Computed values

Task: estimate the DFT-PBEsol result for LaCu3Al2 (space group P6/mmm, hexagonal).
Answer: isotropic shear modulus μ (Hill approximation) 43.23 GPa, Hill Young's modulus EH 113.4 GPa, single-crystal elastic constant C11 134.7 GPa, single-crystal elastic constant C12 75.66 GPa, single-crystal elastic constant C13 74.61 GPa and single-crystal elastic constant C33 195.5 GPa

Task: estimate the SevenNet-l3i5 (machine-learned potential) result for FeAu3 (space group I4/mmm, tetragonal).
Answer: isotropic shear modulus μ (Hill approximation) 28.51 GPa, Hill Young's modulus EH 80.29 GPa, single-crystal elastic constant C11 162.0 GPa, single-crystal elastic constant C12 121.7 GPa, single-crystal elastic constant C13 146.4 GPa and single-crystal elastic constant C33 202.9 GPa

Task: estimate the DFT-PBEsol result for RbCs2TeH (space group P4/mmm, tetragonal).
Answer: isotropic shear modulus μ (Hill approximation) 9.61 GPa, Hill Young's modulus EH 23.26 GPa, single-crystal elastic constant C11 31.88 GPa, single-crystal elastic constant C12 1.40 GPa and single-crystal elastic constant C13 6.19 GPa

Q: What does PET-OMAD-S (machine-learned potential) give for IrRhAgGa (space group F-43m, cubic)?
A: The isotropic shear modulus μ (Hill approximation) is 51.60 GPa, the Hill Young's modulus EH is 143.0 GPa, the single-crystal elastic constant C11 is 245.8 GPa, the single-crystal elastic constant C12 is 191.1 GPa, the single-crystal elastic constant C44 is 78.81 GPa and the Hill-averaged Poisson ratio is 0.386.

Q: What does DFT-PBEsol give for ordered GaP0.25As0.25Sb0.5 (space group Pmm2, orthorhombic)?
A: The isotropic shear modulus μ (Hill approximation) is 37.07 GPa, the Hill Young's modulus EH is 92.86 GPa, the Hill-averaged Poisson ratio is 0.252, the HV (empirical estimate) is 5.598 GPa and the longitudinal wave speed cL in a polycrystal is 4.610 km/s.

Q: What does MACE-MPA-0+D3(BJ) (machine-learned potential) give for ordered AlTe0.25Se0.5S0.25 (space group Pm, monoclinic)?
A: The isotropic shear modulus μ (Hill approximation) is 14.23 GPa, the Hill Young's modulus EH is 35.68 GPa and the Hill-averaged Poisson ratio is 0.254.

Task: estimate the PET-OMat-S (machine-learned potential) result for La2Cr2O3Se2 (space group I4/mmm, tetragonal) (remark: not the ground state).
Answer: isotropic shear modulus μ (Hill approximation) 22.01 GPa, Hill Young's modulus EH 59.98 GPa, single-crystal elastic constant C11 181.7 GPa, single-crystal elastic constant C12 63.70 GPa, single-crystal elastic constant C13 43.21 GPa and single-crystal elastic constant C33 71.37 GPa

Task: estimate the PET-MAD-S 1.6 (machine-learned potential) result for ordered In0.5Ga0.5S0.5Te0.5 (space group Pmn21, orthorhombic) (remark: doubtful: it relaxed to a cell whose proportions differ from the given one's by over 8%).
Answer: isotropic shear modulus μ (Hill approximation) 12.77 GPa, Hill Young's modulus EH 31.61 GPa, ω_max(Γ) of the simulation cell 351.0 cm-1, Hill-averaged Poisson ratio 0.238, longitudinal wave speed cL in a polycrystal 2.737 km/s and polycrystalline shear wave velocity 1.606 km/s

Task: estimate the Stillinger-Weber (force field) result for ordered Hg0.75Zn0.25Se0.5S0.25Te0.25 (space group Cm, monoclinic).
Answer: isotropic shear modulus μ (Hill approximation) 21.20 GPa, Hill Young's modulus EH 56.63 GPa, ω_max(Γ) of the simulation cell 385.2 cm-1, alloy formation enthalpy from the R3m parent compounds Hg3ZnS3Te and Hg3ZnSe3Te 1.361 meV/atom, Hill-averaged Poisson ratio 0.336 and longitudinal wave speed cL in a polycrystal 3.382 km/s

Task: estimate the MACE-MPA-0 (machine-learned potential) result for Ru5Cu3 (space group Amm2, orthorhombic).
Answer: isotropic shear modulus μ (Hill approximation) 83.18 GPa, Hill Young's modulus EH 222.1 GPa, Hill-averaged Poisson ratio 0.335, longitudinal wave speed cL in a polycrystal 5.512 km/s, polycrystalline shear wave velocity 2.746 km/s and elastic-constant Debye temperature TD 389.2 K

Task: estimate the PET-OMat-S+D3(BJ) (machine-learned potential) result for Sr6Sb2AsBr3 (space group C2/m, monoclinic).
Answer: isotropic shear modulus μ (Hill approximation) 14.96 GPa, Hill Young's modulus EH 37.48 GPa, ω_max(Γ) of the simulation cell 158.4 cm-1, alloy formation enthalpy from the R-3m parent compounds Sr2SbBr and Sr2AsBr 3.808 meV/atom, Hill-averaged Poisson ratio 0.253 and longitudinal wave speed cL in a polycrystal 3.229 km/s

Q: What does DFT-PBEsol give for Ca4Zn2SbAsBi2 (space group Cm)?
A: The isotropic shear modulus μ (Hill approximation) is 26.37 GPa, the Hill Young's modulus EH is 65.35 GPa, the Hill-averaged Poisson ratio is 0.239, the longitudinal wave speed cL in a polycrystal is 3.690 km/s, the polycrystalline shear wave velocity is 2.160 km/s and the elastic-constant Debye temperature TD is 238.8 K.

Q: What does DFT-PBEsol give for Ag3SiF7 (space group Cm)?
A: The isotropic shear modulus μ (Hill approximation) is 9.16 GPa, the Hill Young's modulus EH is 25.45 GPa, the Hill-averaged Poisson ratio is 0.389, the longitudinal wave speed cL in a polycrystal is 3.080 km/s and the polycrystalline shear wave velocity is 1.311 km/s.

Task: estimate the DFT-PBEsol result for MgHg3S2Te2 (space group R3m).
Answer: isotropic shear modulus μ (Hill approximation) 12.75 GPa, Hill Young's modulus EH 35.03 GPa, single-crystal elastic constant C11 67.73 GPa, single-crystal elastic constant C12 36.47 GPa, single-crystal elastic constant C13 32.49 GPa and single-crystal elastic constant C33 76.51 GPa

Q: What does PET-OMat-S (machine-learned potential) give for PdCu2Sn2 (space group P-6m2, hexagonal)?
A: The isotropic shear modulus μ (Hill approximation) is 28.16 GPa, the Hill Young's modulus EH is 76.98 GPa, the single-crystal elastic constant C11 is 142.2 GPa, the single-crystal elastic constant C12 is 99.81 GPa, the single-crystal elastic constant C13 is 49.06 GPa and the single-crystal elastic constant C33 is 188.4 GPa.

Q: What does MACE-MPA-0 (machine-learned potential) give for HfVP (space group P-62m, hexagonal)?
A: The isotropic shear modulus μ (Hill approximation) is 109.6 GPa, the Hill Young's modulus EH is 276.1 GPa, the single-crystal elastic constant C11 is 317.9 GPa, the single-crystal elastic constant C12 is 118.6 GPa, the single-crystal elastic constant C13 is 133.7 GPa and the single-crystal elastic constant C33 is 316.2 GPa.

Q: What does PET-OMat-S (machine-learned potential) give for Ca6CuAu2Bi3 (space group Immm, orthorhombic)?
A: The isotropic shear modulus μ (Hill approximation) is 21.11 GPa, the Hill Young's modulus EH is 53.33 GPa, the ω_max(Γ) of the simulation cell is 180.3 cm-1, the alloy formation enthalpy from the Fm-3m parent compounds Ca2AuBi and Ca2CuBi is 0.323 meV/atom, the Hill-averaged Poisson ratio is 0.263 and the longitudinal wave speed cL in a polycrystal is 3.145 km/s.

Q: What does SevenNet-l3i5 (machine-learned potential) give for Hf2RuN3 (space group I4/mmm, tetragonal)?
A: The isotropic shear modulus μ (Hill approximation) is 60.84 GPa, the Hill Young's modulus EH is 171.3 GPa, the single-crystal elastic constant C11 is 443.7 GPa, the single-crystal elastic constant C12 is 238.0 GPa, the single-crystal elastic constant C13 is 250.9 GPa and the single-crystal elastic constant C33 is 415.1 GPa.

Task: estimate the SevenNet-l3i5 (machine-learned potential) result for In6P2AsSb3 (space group P3m1, trigonal).
Answer: isotropic shear modulus μ (Hill approximation) 18.00 GPa, Hill Young's modulus EH 47.08 GPa, single-crystal elastic constant C11 64.67 GPa, single-crystal elastic constant C12 27.98 GPa, single-crystal elastic constant C13 25.32 GPa and single-crystal elastic constant C33 81.48 GPa

Task: estimate the DFT-PBEsol result for MnAlSi (space group Pnma).
Answer: isotropic shear modulus μ (Hill approximation) 145.0 GPa, Hill Young's modulus EH 345.1 GPa, Hill-averaged Poisson ratio 0.190, longitudinal wave speed cL in a polycrystal 8.591 km/s and polycrystalline shear wave velocity 5.314 km/s

Task: estimate the DFT-PBEsol result for Hg6S2Te3Se (space group Cm).
Answer: isotropic shear modulus μ (Hill approximation) 13.36 GPa, Hill Young's modulus EH 36.59 GPa, Hill-averaged Poisson ratio 0.369, longitudinal wave speed cL in a polycrystal 2.858 km/s, polycrystalline shear wave velocity 1.302 km/s and elastic-constant Debye temperature TD 140.1 K

Q: What does MACE-MPA-0 (machine-learned potential) give for Zn2Hf2S5O (space group P1, triclinic)?
A: The isotropic shear modulus μ (Hill approximation) is 29.47 GPa, the Hill Young's modulus EH is 74.98 GPa, the ω_max(Γ) of the simulation cell is 631.9 cm-1, the Hill-averaged Poisson ratio is 0.272, the longitudinal wave speed cL in a polycrystal is 4.101 km/s and the polycrystalline shear wave velocity is 2.294 km/s.

Q: What does PET-OMat-S (machine-learned potential) give for LaYGa2Zn2 (space group P-3m1)?
A: The isotropic shear modulus μ (Hill approximation) is 46.83 GPa, the Hill Young's modulus EH is 113.8 GPa, the single-crystal elastic constant C11 is 146.1 GPa, the single-crystal elastic constant C12 is 33.26 GPa, the single-crystal elastic constant C13 is 40.10 GPa and the single-crystal elastic constant C33 is 91.79 GPa.

Q: What does PET-MAD-S 1.6 (machine-learned potential) give for HgSiF6 (space group R-3, rhombohedral)?
A: The isotropic shear modulus μ (Hill approximation) is 12.43 GPa, the Hill Young's modulus EH is 32.84 GPa, the single-crystal elastic constant C11 is 47.48 GPa, the single-crystal elastic constant C12 is 11.88 GPa, the single-crystal elastic constant C13 is 26.35 GPa and the single-crystal elastic constant C33 is 61.70 GPa.